Simulation summary

Crystal  Case  Method  Si-Si Wiberg bond order (bond to the leaving group)  IAO partial charge of the central Si [e]  Leaving Si atom charge (IAO) [e]  Si–O Wiberg index for the newly created bond
intermediate in the aqueous oxidation of the Si-Si bond of SiF-Si at a corner of a ten-atom cage cut from silicon and capped with H, as on a (111) face (a cluster model of silicon) by H2O2 with HCl  3 further explicit waters, etchant at 1 mol/L, its parts already together, multistep oxidation; at this point: adduct  ωB97M-V/SMD//B3LYP-D4  0.90  0.78  0.16  0.37